Simulation summary

[AMSET (r2SCAN's bands fitted to HSE06's, with spin-orbit coupling)] Zn2GaSbO6 (space group R3), temperature: 300, bands: hse06, carriers: electrons, doping: 19: electron mobility at 300 K (AMSET) = 193 cm²/Vs, AMSET-calculated n-type mobility at 300 K along the axis with the second-highest mobility = 194 cm²/Vs, polar optical phonon (POP) fraction of intrinsic electron scattering at 300 K = 96 %, Fröhlich scattering rate for electrons in the pristine material at 300 K = 33.2 per ps, μe (n = 10¹⁹ cm⁻³, 300 K, AMSET) = 165 cm²/Vs, electron conductivity σn at 300 K (10¹⁹ electrons/cm³, AMSET) = 265 S/cm
[AMSET without the carriers' screening of phonons (r2SCAN's bands fitted to HSE06's, with spin-orbit coupling)] RbZr2N3 (space group P-3m1), temperature: 300, bands: hse06, carriers: electrons, doping: 19: electron mobility at 300 K (AMSET) = 93 cm²/Vs, AMSET-calculated n-type mobility at 300 K along the axis with the second-highest mobility = 89 cm²/Vs, polar optical phonon (POP) fraction of intrinsic electron scattering at 300 K = 97 %, Fröhlich scattering rate for electrons in the pristine material at 300 K = 36.4 per ps, μe (n = 10¹⁹ cm⁻³, 300 K, AMSET) = 66 cm²/Vs, electron conductivity σn at 300 K (10¹⁹ electrons/cm³, AMSET) = 106 S/cm
[AMSET without the carriers' screening of phonons (r2SCAN's bands fitted to HSE06's, with spin-orbit coupling)] Li3Hf2Zr2Ni4In3Pb (space group Cm), temperature: 300, bands: hse06, carriers: electrons, doping: 19: electron mobility at 300 K (AMSET) = 145 cm²/Vs, AMSET-calculated n-type mobility at 300 K along the axis with the second-highest mobility = 164 cm²/Vs, polar optical phonon (POP) fraction of intrinsic electron scattering at 300 K = 97 %, Fröhlich scattering rate for electrons in the pristine material at 300 K = 17.7 per ps, μe (n = 10¹⁹ cm⁻³, 300 K, AMSET) = 96 cm²/Vs, electron conductivity σn at 300 K (10¹⁹ electrons/cm³, AMSET) = 154 S/cm
[AMSET without the carriers' screening of phonons (r2SCAN's bands fitted to HSE06's, with spin-orbit coupling)] Rb2CuScCl6 (space group Fm-3m), temperature: 300, bands: hse06, carriers: electrons, doping: 19: electron mobility at 300 K (AMSET) = 0.0 cm²/Vs, AMSET-calculated n-type mobility at 300 K along the axis with the second-highest mobility = 0.0 cm²/Vs, polar optical phonon (POP) fraction of intrinsic electron scattering at 300 K = 97 %, Fröhlich scattering rate for electrons in the pristine material at 300 K = 1143.1 per ps, μe (n = 10¹⁹ cm⁻³, 300 K, AMSET) = 0.0 cm²/Vs, electron conductivity σn at 300 K (10¹⁹ electrons/cm³, AMSET) = 0.00 S/cm
[AMSET without the carriers' screening of phonons (r2SCAN's bands fitted to HSE06's, with spin-orbit coupling)] marcasite-type RuTe2 (space group Pnnm), temperature: 300, bands: hse06, carriers: electrons, doping: 19: electron mobility at 300 K (AMSET) = 111 cm²/Vs, AMSET-calculated n-type mobility at 300 K along the axis with the second-highest mobility = 118 cm²/Vs, polar optical phonon (POP) fraction of intrinsic electron scattering at 300 K = 95 %, Fröhlich scattering rate for electrons in the pristine material at 300 K = 19.1 per ps, μe (n = 10¹⁹ cm⁻³, 300 K, AMSET) = 68 cm²/Vs, electron conductivity σn at 300 K (10¹⁹ electrons/cm³, AMSET) = 109 S/cm
[AMSET (r2SCAN's bands fitted to HSE06's, with spin-orbit coupling)] AlTe (space group P6_3/mmc), temperature: 300, bands: hse06, carriers: electrons, doping: 19: electron mobility at 300 K (AMSET) = 182 cm²/Vs, AMSET-calculated n-type mobility at 300 K along the axis with the second-highest mobility = 204 cm²/Vs, polar optical phonon (POP) fraction of intrinsic electron scattering at 300 K = 79 %, Fröhlich scattering rate for electrons in the pristine material at 300 K = 17.9 per ps, μe (n = 10¹⁹ cm⁻³, 300 K, AMSET) = 116 cm²/Vs, electron conductivity σn at 300 K (10¹⁹ electrons/cm³, AMSET) = 186 S/cm
[AMSET without the carriers' screening of phonons (r2SCAN's bands fitted to HSE06's, with spin-orbit coupling)] Mg7Sn2Sb2 (space group Fd-3m), temperature: 300, bands: hse06, carriers: electrons, doping: 19: electron mobility at 300 K (AMSET) = 175 cm²/Vs, AMSET-calculated n-type mobility at 300 K along the axis with the second-highest mobility = 175 cm²/Vs, polar optical phonon (POP) fraction of intrinsic electron scattering at 300 K = 99 %, Fröhlich scattering rate for electrons in the pristine material at 300 K = 41.9 per ps, μe (n = 10¹⁹ cm⁻³, 300 K, AMSET) = 133 cm²/Vs, electron conductivity σn at 300 K (10¹⁹ electrons/cm³, AMSET) = 213 S/cm
[AMSET, without screening, in r2SCAN with spin-orbit coupling] sulvanite-type Cu3VTe4, temperature: 300, carriers: electrons, doping: 19: electron mobility at 300 K (AMSET) = 26 cm²/Vs, AMSET-predicted Seebeck coefficient α at 300 K for 10¹⁹ cm⁻³ electron doping = -545 μV K⁻¹, maximum n-type power factor at 300 K (AMSET) = 42.9 μW/(cm K²)
[AMSET without the carriers' screening of phonons (r2SCAN's bands fitted to HSE06's, with spin-orbit coupling)] CaCdZnSb2 (space group P3m1), temperature: 300, bands: hse06, carriers: electrons, doping: 19: electron mobility at 300 K (AMSET) = 287 cm²/Vs, AMSET-calculated n-type mobility at 300 K along the axis with the second-highest mobility = 419 cm²/Vs, polar optical phonon (POP) fraction of intrinsic electron scattering at 300 K = 85 %, Fröhlich scattering rate for electrons in the pristine material at 300 K = 30.3 per ps, μe (n = 10¹⁹ cm⁻³, 300 K, AMSET) = 214 cm²/Vs, electron conductivity σn at 300 K (10¹⁹ electrons/cm³, AMSET) = 343 S/cm
[AMSET without the carriers' screening of phonons (r2SCAN's bands fitted to HSE06's, with spin-orbit coupling)] CsInTe2 (space group I-42d), temperature: 300, bands: hse06, carriers: electrons, doping: 19: electron mobility at 300 K (AMSET) = 38 cm²/Vs, AMSET-calculated n-type mobility at 300 K along the axis with the second-highest mobility = 42 cm²/Vs, polar optical phonon (POP) fraction of intrinsic electron scattering at 300 K = 96 %, Fröhlich scattering rate for electrons in the pristine material at 300 K = 127.8 per ps, μe (n = 10¹⁹ cm⁻³, 300 K, AMSET) = 30 cm²/Vs, electron conductivity σn at 300 K (10¹⁹ electrons/cm³, AMSET) = 48 S/cm
[AMSET without the carriers' screening of phonons (r2SCAN's bands fitted to HSE06's, with spin-orbit coupling)] CuZnAuSiTe4 (space group I-4), temperature: 300, bands: hse06, carriers: electrons, doping: 19: electron mobility at 300 K (AMSET) = 1036 cm²/Vs, AMSET-calculated n-type mobility at 300 K along the axis with the second-highest mobility = 1036 cm²/Vs, polar optical phonon (POP) fraction of intrinsic electron scattering at 300 K = 93 %, Fröhlich scattering rate for electrons in the pristine material at 300 K = 11.4 per ps, μe (n = 10¹⁹ cm⁻³, 300 K, AMSET) = 331 cm²/Vs, electron conductivity σn at 300 K (10¹⁹ electrons/cm³, AMSET) = 531 S/cm
[AMSET without the carriers' screening of phonons (r2SCAN's bands fitted to HSE06's, with spin-orbit coupling)] Ba2CuBi (space group Fm-3m), temperature: 300, bands: hse06, carriers: electrons, doping: 19: electron mobility at 300 K (AMSET) = 459 cm²/Vs, AMSET-calculated n-type mobility at 300 K along the axis with the second-highest mobility = 459 cm²/Vs, polar optical phonon (POP) fraction of intrinsic electron scattering at 300 K = 95 %, Fröhlich scattering rate for electrons in the pristine material at 300 K = 21.2 per ps, μe (n = 10¹⁹ cm⁻³, 300 K, AMSET) = 373 cm²/Vs, electron conductivity σn at 300 K (10¹⁹ electrons/cm³, AMSET) = 598 S/cm
[AMSET without the carriers' screening of phonons (r2SCAN's bands fitted to HSE06's, with spin-orbit coupling)] KInSb3P (space group P2_1/m): electron mobility at 300 K (AMSET) = 190 cm²/Vs, AMSET-predicted Seebeck coefficient α at 300 K for 10¹⁹ cm⁻³ electron doping = -255 μV K⁻¹, AMSET-calculated n-type mobility at 300 K along the axis with the second-highest mobility = 134 cm²/Vs, Fröhlich scattering rate for electrons in the pristine material at 300 K = 29.3 per ps, polar optical phonon (POP) fraction of intrinsic electron scattering at 300 K = 89 %, electron conductivity σn at 300 K (10¹⁹ electrons/cm³, AMSET) = 192 S/cm
[AMSET (r2SCAN's bands fitted to HSE06's, without spin-orbit coupling)] Zn4GeO6 (space group I-42d), temperature: 300, bands: hse06, carriers: electrons, doping: 19: electron mobility at 300 K (AMSET) = 124 cm²/Vs, AMSET-calculated n-type mobility at 300 K along the axis with the second-highest mobility = 125 cm²/Vs, polar optical phonon (POP) fraction of intrinsic electron scattering at 300 K = 81 %, Fröhlich scattering rate for electrons in the pristine material at 300 K = 36.9 per ps, μe (n = 10¹⁹ cm⁻³, 300 K, AMSET) = 103 cm²/Vs, electron conductivity σn at 300 K (10¹⁹ electrons/cm³, AMSET) = 165 S/cm
[AMSET without the carriers' screening of phonons (r2SCAN's bands fitted to HSE06's, with spin-orbit coupling)] ScInSe2 (space group R-3m), temperature: 300, bands: hse06, carriers: electrons, doping: 19: electron mobility at 300 K (AMSET) = 26 cm²/Vs, AMSET-calculated n-type mobility at 300 K along the axis with the second-highest mobility = 19 cm²/Vs, polar optical phonon (POP) fraction of intrinsic electron scattering at 300 K = 97 %, Fröhlich scattering rate for electrons in the pristine material at 300 K = 116.3 per ps, μe (n = 10¹⁹ cm⁻³, 300 K, AMSET) = 24 cm²/Vs, electron conductivity σn at 300 K (10¹⁹ electrons/cm³, AMSET) = 38 S/cm
[AMSET without the carriers' screening of phonons (r2SCAN's bands fitted to HSE06's, with spin-orbit coupling)] HgTe4 (space group P3121), temperature: 300, bands: hse06, carriers: electrons, doping: 19: electron mobility at 300 K (AMSET) = 46 cm²/Vs, AMSET-calculated n-type mobility at 300 K along the axis with the second-highest mobility = 59 cm²/Vs, polar optical phonon (POP) fraction of intrinsic electron scattering at 300 K = 91 %, Fröhlich scattering rate for electrons in the pristine material at 300 K = 46.4 per ps, μe (n = 10¹⁹ cm⁻³, 300 K, AMSET) = 41 cm²/Vs, electron conductivity σn at 300 K (10¹⁹ electrons/cm³, AMSET) = 66 S/cm
[AMSET in r2SCAN with spin-orbit coupling] delafossite AgAlO2 (space group R-3m), temperature: 300, carriers: electrons, doping: 19: electron mobility at 300 K (AMSET) = 73 cm²/Vs, AMSET-predicted Seebeck coefficient α at 300 K for 10¹⁹ cm⁻³ electron doping = -219 μV K⁻¹, maximum n-type power factor at 300 K (AMSET) = 4.8 μW/(cm K²)
[AMSET, without screening, in r2SCAN with spin-orbit coupling] Sr2CuBi (space group Fm-3m), temperature: 300, carriers: electrons, doping: 19: electron mobility at 300 K (AMSET) = 908 cm²/Vs, AMSET-predicted Seebeck coefficient α at 300 K for 10¹⁹ cm⁻³ electron doping = -302 μV K⁻¹
[AMSET without the carriers' screening of phonons (r2SCAN's bands fitted to HSE06's, with spin-orbit coupling)] Mg5ZnSb4 (space group P3m1), temperature: 300, bands: hse06, carriers: electrons, doping: 19: electron mobility at 300 K (AMSET) = 204 cm²/Vs, AMSET-calculated n-type mobility at 300 K along the axis with the second-highest mobility = 212 cm²/Vs, polar optical phonon (POP) fraction of intrinsic electron scattering at 300 K = 91 %, Fröhlich scattering rate for electrons in the pristine material at 300 K = 41.6 per ps, μe (n = 10¹⁹ cm⁻³, 300 K, AMSET) = 167 cm²/Vs, electron conductivity σn at 300 K (10¹⁹ electrons/cm³, AMSET) = 267 S/cm
[AMSET without the carriers' screening of phonons (r2SCAN's bands fitted to HSE06's, with spin-orbit coupling)] SrZrN2 (space group R-3m), temperature: 300, bands: hse06, carriers: electrons, doping: 19: electron mobility at 300 K (AMSET) = 265 cm²/Vs, AMSET-calculated n-type mobility at 300 K along the axis with the second-highest mobility = 263 cm²/Vs, polar optical phonon (POP) fraction of intrinsic electron scattering at 300 K = 96 %, Fröhlich scattering rate for electrons in the pristine material at 300 K = 21.0 per ps, μe (n = 10¹⁹ cm⁻³, 300 K, AMSET) = 207 cm²/Vs, electron conductivity σn at 300 K (10¹⁹ electrons/cm³, AMSET) = 332 S/cm
[AMSET without the carriers' screening of phonons (r2SCAN's bands fitted to HSE06's, with spin-orbit coupling)] AcP (space group Fm-3m), temperature: 300, bands: hse06, carriers: electrons, doping: 19: electron mobility at 300 K (AMSET) = 233 cm²/Vs, AMSET-calculated n-type mobility at 300 K along the axis with the second-highest mobility = 233 cm²/Vs, polar optical phonon (POP) fraction of intrinsic electron scattering at 300 K = 97 %, Fröhlich scattering rate for electrons in the pristine material at 300 K = 37.1 per ps, μe (n = 10¹⁹ cm⁻³, 300 K, AMSET) = 171 cm²/Vs, electron conductivity σn at 300 K (10¹⁹ electrons/cm³, AMSET) = 274 S/cm
[AMSET without the carriers' screening of phonons (r2SCAN's bands fitted to HSE06's, with spin-orbit coupling)] Cu6HgTi2Se8 (space group P-4m2), temperature: 300, bands: hse06, carriers: electrons, doping: 19: electron mobility at 300 K (AMSET) = 0.0 cm²/Vs, AMSET-calculated n-type mobility at 300 K along the axis with the second-highest mobility = 0.0 cm²/Vs, polar optical phonon (POP) fraction of intrinsic electron scattering at 300 K = 57 %, Fröhlich scattering rate for electrons in the pristine material at 300 K = 250.4 per ps, μe (n = 10¹⁹ cm⁻³, 300 K, AMSET) = 0.0 cm²/Vs, electron conductivity σn at 300 K (10¹⁹ electrons/cm³, AMSET) = 0.00 S/cm
[AMSET (r2SCAN's bands fitted to HSE06's, with spin-orbit coupling)] CdGeO3 perovskite, temperature: 300, bands: hse06, carriers: electrons, doping: 19: electron mobility at 300 K (AMSET) = 270 cm²/Vs, AMSET-calculated n-type mobility at 300 K along the axis with the second-highest mobility = 269 cm²/Vs, polar optical phonon (POP) fraction of intrinsic electron scattering at 300 K = 95 %, Fröhlich scattering rate for electrons in the pristine material at 300 K = 25.9 per ps, μe (n = 10¹⁹ cm⁻³, 300 K, AMSET) = 216 cm²/Vs, electron conductivity σn at 300 K (10¹⁹ electrons/cm³, AMSET) = 345 S/cm
[AMSET without the carriers' screening of phonons (r2SCAN's bands fitted to HSE06's, with spin-orbit coupling)] ZnAs (space group P2_1/c), temperature: 300, bands: hse06, carriers: electrons, doping: 19: electron mobility at 300 K (AMSET) = 1574 cm²/Vs, AMSET-calculated n-type mobility at 300 K along the axis with the second-highest mobility = 1510 cm²/Vs, polar optical phonon (POP) fraction of intrinsic electron scattering at 300 K = 98 %, Fröhlich scattering rate for electrons in the pristine material at 300 K = 11.4 per ps, μe (n = 10¹⁹ cm⁻³, 300 K, AMSET) = 763 cm²/Vs, electron conductivity σn at 300 K (10¹⁹ electrons/cm³, AMSET) = 1222 S/cm